DFT results

| crystal | symmetry | case | method | remark | result |
|---|---|---|---|---|---|
| Ca16BiMo15O48 | P1 | - | r2SCAN+U | - | V/N 12.2 Å^3/atom |
| cubic Ga<sub>4</sub>AsP<sub>3</sub> (100) | P-43m, no. 215 | - | r2SCAN meta-GGA | - | surface energy γ 1.16 J m-2 |
| tetragonal Ag<sub>5</sub>Au<sub>4</sub> (301) | I4/mmm, no. 139 | - | the study of adsorption in BEEF-vdW (on RPBE's structures) | - | BEEF-vdW ensemble spread of the H* binding energy 0.15 eV; BEEF-vdW ensemble standard deviation of the OOH adsorption energy 0.27 eV; standard deviation of E<sub>ads</sub>(H) − E<sub>ads</sub>(OOH) over the BEEF-vdW ensemble 0.29 eV |
| monoclinic TiSe<sub>15</sub>O<sub>32</sub> | Cm, no. 8 | - | HSE06+D3 | - | net spin moment 0.00 Bohr magnetons per atom |
| tetragonal MgCdZn<sub>2</sub>Se<sub>4</sub> (102) | I-42m, no. 121 | - | r2SCAN+rVV10 | - | IP 6.09 eV |
| tetragonal Y<sub>2</sub>Cu<sub>2</sub>Sn | P4/mbm, no. 127 | - | r2SCAN meta-GGA | - | net spin moment 0.00 Bohr magnetons per atom |
| rhombohedral Ti<sub>2</sub>Co<sub>3</sub>Sn<sub>2</sub> | R3m, no. 160 | - | r2SCAN meta-GGA | - | shear modulus G 73 GPa; tensile modulus 188 GPa |
| trigonal Mg<sub>2</sub>Ga<sub>2</sub>Se<sub>5</sub> | P-3m1, no. 164 | - | the study of doping limits (r2SCAN+rVV10, against HSE06's band edges) | - | n-type doping limit (E<sub>CBM</sub> − E<sub>F</sub>) 0.14 eV; p-type doping limit relative to the valence band maximum 0.15 eV |
| orthorhombic Pd<sub>4</sub>SnSb | Pnma, no. 62 | neutral Sb vacancy | r2SCAN meta-GGA | - | total magnetic moment difference (cell with one vacancy minus perfect cell) 0.00 Bohr magnetons |
| orthorhombic UZr<sub>2</sub>N<sub>3</sub> | Pnma, no. 62 | - | r2SCAN meta-GGA | - | calculated band-gap energy 0.00 eV |
| wurtzite cobaltous oxide | - | - | r2SCAN meta-GGA | - | energy of the lowest non-ferromagnetic order relative to the ferromagnetic state -85.4 meV per magnetic atom |
| orthorhombic TiFeAl | Amm2, no. 38 | - | r2SCAN meta-GGA | - | calculated band-gap energy 0.00 eV |
| Ca26HgO27 | Fm-3m | - | r2SCAN0 | - | calculated band-gap energy 5.37 eV |
| Tl4Nb4O13 | F-43m | neutral O vacancy | r2SCAN+rVV10 | - | total magnetic moment difference (cell with one vacancy minus perfect cell) -3.24 Bohr magnetons |
| hexagonal V<sub>2</sub>AlB<sub>6</sub> | P6/mmm, no. 191 | - | r2SCAN meta-GGA | - | shear modulus G 203 GPa; tensile modulus 475 GPa |
| triclinic Ca<sub>16</sub>Zr<sub>15</sub>WO<sub>48</sub> | P-1, no. 2 | - | r2SCAN0 | the magnetic order is undecided | highest magnetic moment on any atom 0.90 Bohr magnetons; μ_0M_s 0.02 T |
| parkerite-type Rh<sub>3</sub>Bi<sub>2</sub>S<sub>2</sub> | - | - | r2SCAN meta-GGA | - | bulk modulus 70 GPa |
| monoclinic Zr<sub>2</sub>TaC<sub>2</sub> | C2/c, no. 15 | - | r2SCAN meta-GGA | - | shear modulus G 130 GPa; tensile modulus 317 GPa |
| triclinic Ti<sub>13</sub>O<sub>22</sub> | P-1, no. 2 | - | r2SCAN meta-GGA | - | shear modulus G 82 GPa; tensile modulus 216 GPa |
| AgTaWO6 | R3 | (11-20) surface | r2SCAN+rVV10 | a learned potential puts a cut that couldn't be used 0.31 J/m² lower | electron affinity (semilocal DFT) 5.72 eV; E<sub>vac</sub> − E<sub>VBM</sub> (semilocal DFT) 7.76 eV |
| orthorhombic BaB<sub>4</sub>S<sub>7</sub> | Pmn2<sub>1</sub>, no. 31 | - | r2SCAN meta-GGA | - | bulk modulus 70 GPa |
| tetragonal Mg<sub>4</sub>CoIn<sub>7</sub>Sn<sub>4</sub>As<sub>16</sub> | I-4, no. 82 | - | HSE06 hybrid DFT | - | calculated band-gap energy 0.00 eV |
| monoclinic Sc<sub>11</sub>InAl<sub>12</sub>N<sub>24</sub> | Pm, no. 6 | - | HSE06 hybrid DFT | - | V/N 12.2 Å^3/atom |
| monoclinic Hf<sub>3</sub>ZrN<sub>2</sub> | C2/m, no. 12 | - | GGA-PBEsol | - | E<sub>f</sub> -1.33 eV atom⁻¹ |
| tetragonal Sc<sub>11</sub>Ge<sub>10</sub> | I4/mmm, no. 139 | - | r2SCAN+rVV10 | - | bulk modulus 94 GPa |
| rhombohedral Ni<sub>5</sub>O<sub>8</sub> | R-3m, no. 166 | - | r2SCAN+U+rVV10 | - | calculated band-gap energy 0.91 eV |
| tetragonal MnZn<sub>2</sub>Ga | P4/mmm, no. 123 | - | r2SCAN meta-GGA | - | bulk modulus 91 GPa |
| monoclinic Ca<sub>2</sub>Ta<sub>2</sub>O<sub>7</sub> (calcium pyrotantalate) | P2<sub>1</sub>/c, no. 14 | - | r2SCAN meta-GGA | - | density 5.74 g/cm^3; decomposition energy ΔE<sub>d</sub> (compound minus competing phases) 146 meV per atom; cohesive energy 6.81 eV atom⁻¹ |
| Nb2Al | P42/mnm | - | r2SCAN+rVV10 | - | bulk modulus 170 GPa |
| tetragonal Pd<sub>2</sub>Ag | I4/mmm, no. 139 | - | r2SCAN meta-GGA | - | bulk modulus 154 GPa |
| triclinic Mg<sub>6</sub>Ni | P-1, no. 2 | - | r2SCAN meta-GGA | - | V/N 19.5 Å^3/atom |
| tetragonal TiFeNi<sub>6</sub> (201) | P4/mmm, no. 123 | - | r2SCAN meta-GGA | on (201), with the saddle 1.06 eV below the gas | r²SCAN barrier height E<sub>b</sub> for dissociative chemisorption of gaseous CO<sub>2</sub> 0.00 eV |